Simulation summary

Mg3CdTe4 (P-43m), H_Te, an ordered alloy, with the pure elements as reservoirs by DFT-HSE06 (remark: not checked against measurements) => defect formation energy with EF halfway between the VBM and CBM 2.71 eV, ground-state defect charge for EF − EV = Eg/2 1 e, E_form at the VBM (q = +1) 1.34 eV, E_form at the VBM (q = -1) 5.21 eV
gaseous WCl5(thf)⁺, cation of: pentachloro(tetrahydrofuran)tungsten by ωB97M-V//ωB97X-D3(BJ) => ground-state spin multiplicity (2S + 1) 1